Computed values

strontium aluminum tin oxide (SrAl2SnO6) (space group No. 123) / LDA / density of states within about 0.2 eV of the Fermi level: 0.286 states/eV per atom
platinum selenide (PtSe) (space group No. 225) / GFN1-xTB (tight binding) / volume: 18.7 Å³/atom
β-LiPb / PBEsol / density of states within about 0.2 eV of the Fermi level: 0.335 states/eV per atom / mean Fermi velocity: 14.26 10⁵ m/s
AlB3N4 (space group P3m1), +2% biaxial strain in the (11-20) plane / HSE06 / calculated band gap: 4.70 eV
NaMn4O8 (space group C2/m) / r2SCAN / largest spin moment on one atom: 3.750 μB
cerium indium oxide (Ce2InO2) (space group No. 139) / SevenNet-0 (machine-learned potential) / lowest optical phonon at the zone centre (negative if imaginary): 83.38 cm⁻¹
Ca2ZrPbO6 (space group P4/mmm) / PBEsol / volume: 14.2 Å³/atom
titanium germanide (Ti5Ge3) (space group No. 193), -3% axial strain along [1-100] at fixed cross-section / PBE / density of states within about 0.4 eV of the Fermi level: 0.713 states/eV per atom
ordered YGa0.5Al0.5N2 (space group No. 156), under 3 GPa / PBE / lattice constant a: 3.493 Å / lattice constant c: 10.95 Å / density: 4.745 g/cm³ / mean distance to the nearest neighbour: 2.004 Å / mean distance from the Y site to its 4 nearest neighbours: 2.195 Å
magnesium manganese telluride (MgMnTe2) (space group No. 156), constrained to the MgZnTe2 lattice / PET-OMat-S+D3(BJ) (machine-learned potential) (remark: without LO-TO splitting) / highest zone-center phonon frequency: 273 cm-1
H4FePtO4 (space group No. 10), constrained to the H4FeNiO4 lattice / rVV10 (remark: doubtful) / density of states within about 0.2 eV of the Fermi level: 0.350 states/eV per atom
rhombohedral GeSe (space group R3m) / PBE / shear modulus (Hill average): 24.22 GPa / Young's modulus (Hill average): 59.16 GPa / elastic constant C11: 95.69 GPa / elastic constant C12: 23.93 GPa / elastic constant C13: 21.25 GPa
Sc3SbTe6 (space group R3m) / vdW-DF-cx (remark: doubtful: the gap is so narrow that the bands may be crossed or inverted) / calculated smallest direct gap: 0.611 eV
Sb2OTe2 (space group No. 129) / PBE+D3(BJ) / formation energy: -0.39 eV/atom
Ga3Al3NP5 (space group Cm), +3% uniaxial strain along [010] / r2SCAN / calculated smallest direct gap: 0.368 eV
titanium tantalum silicide (TiTaSi2) (space group No. 187) / LDA / lowest optical phonon at the zone centre (negative if imaginary): 134.8 cm⁻¹